Calculated properties

crystal  system  functional  remark  result
protolytic ligand exchange Al(CH3CH(CH3)O)(CH3)2 + PH3 → Al(CH3)2(PH2) + CH3CH(CH3)OH in the gas phase  -  ωB97X-D3(BJ)  -  reacting Al-O bond length in reactant 1 1.70 Å; Mayer bond order of the reacting Al-O bond in the first reactant 1.14; q(Al) (Hirshfeld, reactant 1) 0.61 e; d(H–P) of the reacting bond in the second reactant 1.42 Å; H–P Mayer bond order in the second reactant (reacting bond) 0.98
gas-phase reaction Al(OH)Cl2 + H2O → Al(OH)2Cl + HCl  -  ωB97X-D3(BJ)  -  Al–O internuclear separation for the new bond in the first-listed product 1.68 Å; Al–O Mayer bond order in the first product (new bond) 1.26; net atomic charge of Al in the first product by Hirshfeld partitioning 0.67 e; interatomic distance R(H-Cl) of the newly created bond in the second product 1.28 Å; MBO of the newly formed H–Cl bond in product 2 0.99
reactant complex of the gas-phase ligand exchange Cu(acac)2 + AlI3 → Cu(acac)I + Al(acac)I2  doublet; acac: acetylacetonate  ωB97X-D3(BJ)  -  r(Al–O) for the bond made in the reaction 1.83 Å; aluminum-oxygen bond order from Mayer analysis for the bond that the reaction forms 0.65
first transition state in the aqueous cleavage of the Al-O bond of [Al(OH)3-OSi(OH)3]⁻ (a cluster model of a silicate of Al) by HF2⁻  3 further explicit waters, etchant at 1 mol/L, a path on which the metal first binds the new group; at this point: Al-F forms and H transfer  B3LYP-D4/C-PCM  continuum solvation is poor at so high a charge  Al–O distance to the leaving group 1.771 Å; modulus of the imaginary frequency ω_i 121 cm-1; length of the forming Al–F bond 2.253 Å; bond angle between the attacking and departing groups 84 °